adsorbed N2H4 on clean NiAl(110), molecularly adsorbed at 1.08 per nm² | rev-vdW-DF2 | shortest bond from adsorbate N to surface Al 2.08 Å
NH on amorphous Al2O3 with 7.2 OH/nm², molecularly adsorbed at 0.90 per nm² | r2SCAN+rVV10 (remark: one small patch, and a learned potential made the glass; the surface is metastable, as it has a lower form; at best metastable, as a reacted form is lower in r2SCAN+rVV10; a bond of the surface opens) | shortest bond from adsorbate N to surface Al 1.89 Å | shortest bond from adsorbate N to surface O 1.50 Å | largest change in N-H bond length on adsorption -0.029 Å